Computed values

Formula, Case, Theory, Remark, "Average Bader charge per cation in cation layer 1 from each surface, both sides averaged [e]", "Average Bader charge per cation in cation layer 2 from each surface, both sides averaged [e]", "Average Bader charge per cation in cation layer 3 from each surface, both sides averaged [e]"
"slab model of the monoclinic HfO2 (-111) surface (P21/c, free-standing, 5 cation layers)", "biaxially strained by -1.5%, no adsorbates", r²SCAN+rVV10, not checked against measurements, 2.62, 2.65, 2.65